Q: What does r2SCAN+rVV10 give for AsH3 adsorbed on hydroxylated monoclinic ZrO2(-111), with 4.5 bridging OH per nm² (coverage 0.75 per nm², intact)?
A: The shortest bond from adsorbate As to surface Zr is 3.09 Å and the largest change in As-H bond length on adsorption is -0.010 Å.